At the HSE06 with spin-orbit coupling where it matters, over all directions level, Ba3 O9 Sb2 Zn1 [P63/mmc] shows a mean electron mass of 0.33 electron masses.